Simulation summary

a free-standing (100) slab of antipolar orthorhombic (Pbca) HfO2 with 6 cation layers (Miller indices referred to a 10.0 × 5.2 × 5.0 Å cell, under -1.5% biaxial strain, clean surfaces) was studied in HSE06 on r²SCAN+rVV10 geometries (remark: not checked against measurements; the k-mesh can miss a band edge), where its electron affinity (from the bulk band edge, face with the higher vacuum level) equals 2.85 eV and its electron affinity (from the bulk band edge, face with the lower vacuum level) equals 2.50 eV.